Calculated properties

At the r²SCAN level, the calcium-tungsten pair (Ca$_{\mathrm{Hf}}$–W$_{\mathrm{Hf}}$) in baddeleyite-type HfO$_{2}$ shows a pairing energy (Ca$_{\mathrm{Hf}}^{2-}$ + W$_{\mathrm{Hf}}^{2+}$ ⇌ (Ca$_{\mathrm{Hf}}$-W$_{\mathrm{Hf}}$)$^{0}$, energy cost of separating the pair) of 1.16 eV, a pairing energy (Ca$_{\mathrm{Hf}}^{2-}$ + W$_{\mathrm{Hf}}^{1+}$ ⇌ (Ca$_{\mathrm{Hf}}$-W$_{\mathrm{Hf}}$)$^{1-}$, energy cost of separating the pair) of 0.66 eV, a pairing energy (Ca$_{\mathrm{Hf}}^{2-}$ + W$_{\mathrm{Hf}}^{0}$ ⇌ (Ca$_{\mathrm{Hf}}$-W$_{\mathrm{Hf}}$)$^{2-}$, energy cost of separating the pair) of 0.17 eV and a pairing energy (Ca$_{\mathrm{Hf}}^{2-}$ + W$_{\mathrm{Hf}}^{1-}$ ⇌ (Ca$_{\mathrm{Hf}}$-W$_{\mathrm{Hf}}$)$^{3-}$, energy cost of separating the pair) of -0.29 eV. According to r²SCAN, the phosphorus-vacancy pair (P$_{\mathrm{Si}}$–v$_{\mathrm{Si}}$) in 4H-SiC (space group P6$_{3}$mc) (remark: P_Si–v_Si can rearrange into a lower defect; v_Si can rearrange into a lower defect) has a pairing energy (P$_{\mathrm{Si}}^{1+}$ + v$_{\mathrm{Si}}^{1-}$ ⇌ (P$_{\mathrm{Si}}$-v$_{\mathrm{Si}}$)$^{0}$, energy cost of separating the pair) of 0.58 eV, a pairing energy (P$_{\mathrm{Si}}^{1+}$ + v$_{\mathrm{Si}}^{2-}$ ⇌ (P$_{\mathrm{Si}}$-v$_{\mathrm{Si}}$)$^{1-}$, energy cost of separating the pair) of 1.23 eV and a pairing energy (P$_{\mathrm{Si}}^{1+}$ + v$_{\mathrm{Si}}^{3-}$ ⇌ (P$_{\mathrm{Si}}$-v$_{\mathrm{Si}}$)$^{2-}$, energy cost of separating the pair) of 1.61 eV. At the r²SCAN level, the aluminum-germanium pair (Al$_{\mathrm{Si}}$–Ge$_{\mathrm{Si}}$) in beta-Si$_{3}$N$_{4}$ (remark: Al_Si–Ge_Si(-3) has rearranged away from the named sites; some electrons of Al_Si–Ge_Si(-3) may be the host's own) shows a pairing energy (Al$_{\mathrm{Si}}^{1-}$ + Ge$_{\mathrm{Si}}^{2-}$ ⇌ (Al$_{\mathrm{Si}}$-Ge$_{\mathrm{Si}}$)$^{3-}$, energy cost of separating the pair) of -0.68 eV. At the HSE level, an oxygen–silicon divacancy (v$_{\mathrm{O}}$–v$_{\mathrm{Si}}$) in zircon-type HfSiO$_{4}$ (remark: v_O–v_Si(+2) can rearrange into a lower defect; the host may rearrange around v_O–v_Si(+2); v_O–v_Si can rearrange into a lower defect; v_Si(0) can rearrange into a lower defect; v_Si can rearrange into a lower defect) shows a pairing energy (v$_{\mathrm{O}}^{2+}$ + v$_{\mathrm{Si}}^{0}$ ⇌ (v$_{\mathrm{O}}$-v$_{\mathrm{Si}}$)$^{2+}$, energy cost of separating the pair) of 3.51 eV. At the r²SCAN level, the nitrogen-nitrogen pair (N$_{\mathrm{O}}$–N$_{\mathrm{O}}$) in InGaZnO$_{4}$ (space group P2/m) (an ordered alloy) (remark: N_O–N_O(+4) can rearrange into a lower defect; N_O–N_O(+4) may not be converged; N_O(+4) may not be converged) shows a pairing energy (N$_{\mathrm{O}}^{0}$ + N$_{\mathrm{O}}^{4+}$ ⇌ (N$_{\mathrm{O}}$-N$_{\mathrm{O}}$)$^{4+}$, energy cost of separating the pair) of 3.30 eV. According to PBE0, the boron-phosphorus pair (B$_{\mathrm{Si}}$–P$_{\mathrm{Si}}$) in sinoite (Si$_{2}$N$_{2}$O) has a pairing energy (B$_{\mathrm{Si}}^{0}$ + P$_{\mathrm{Si}}^{1+}$ ⇌ (B$_{\mathrm{Si}}$-P$_{\mathrm{Si}}$)$^{1+}$, energy cost of separating the pair) of 0.24 eV, a pairing energy (B$_{\mathrm{Si}}^{1-}$ + P$_{\mathrm{Si}}^{1+}$ ⇌ (B$_{\mathrm{Si}}$-P$_{\mathrm{Si}}$)$^{0}$, energy cost of separating the pair) of 1.07 eV and a pairing energy (B$_{\mathrm{Si}}^{1-}$ + P$_{\mathrm{Si}}^{1-}$ ⇌ (B$_{\mathrm{Si}}$-P$_{\mathrm{Si}}$)$^{2-}$, energy cost of separating the pair) of -0.13 eV. According to HSE, the carbon-vacancy pair (C$_{\mathrm{Al}}$–v$_{\mathrm{Al}}$) in α-Al$_{2}$O$_{3}$ (space group R$\bar{3}$c) (remark: the host may rearrange around C_Al–v_Al(-7); C_Al–v_Al(-7) may not be converged; the host may rearrange around C_Al(-3); v_Al can rearrange into a lower defect) has a pairing energy (Fermi energy at the conduction band edge, energy cost of separating the pair) of -1.41 eV. According to HSE, the scandium-vacancy pair (Sc$_{\mathrm{Al}}$–v$_{\mathrm{N}}$) in wurtzite AlN (space group P6$_{3}$mc) has a pairing energy (Fermi energy at the valence band edge, energy cost of separating the pair) of 0.25 eV, a pairing energy (Fermi energy at mid-gap, energy cost of separating the pair) of 0.42 eV, a pairing energy (Fermi energy at the conduction band edge, energy cost of separating the pair) of 1.83 eV and a pairing energy (neutral pair from neutral constituents, energy cost of separating the pair) of 1.03 eV.